zinc blende AlN co-doped with 16.7% Sr and 16.7% Si on the cation sites, cell and ions relaxed to zero stress, single Al32Sr8Si8N48 SQS cell by GGA-PBEsol (remark: not checked against measurements) → unit-cell edge length a 4.522 Å
sphalerite-type ZnO with 4.17% Na occupancy of the cation sites and a compensating vacancy fraction of 2.08% on the O sites, cell and ions relaxed to zero stress, single Zn46Na2O47 SQS cell by r2SCAN+rVV10 (remark: not checked against measurements) → unit-cell edge length a 4.560 Å
rutile TiO2 with 2 Ti replaced by Al and 1 oxygen vacancy in a supercell of 8 formula units, most stable configuration found, (110)-oriented film coherently strained on SnO2, P1 symmetry, ideal rutile axes with a ≤ b by DFT-LDA (remark: not checked against measurements; the film keeps a shear from its dopants' order) → unit-cell edge length a 4.444 Å, unit-cell edge length b 4.552 Å, unit-cell edge length c 3.192 Å
perovskite-phase SrTiO3 with Pb occupying 2 of the Sr sites in 8 formula units, one stress-free SQS supercell, Pm symmetry, apc ≤ bpc ≤ cpc by GGA-PBEsol (remark: not checked against measurements; its symmetry isn't settled) → unit-cell edge length a 3.882 Å, unit-cell edge length b 3.911 Å, unit-cell edge length c 3.922 Å, V/Z 59.56 Å3, mean bridging-anion bond angle between neighbouring octahedra 170.0 degrees, largest departure of a unit-cell angle from 90° 0.1 degrees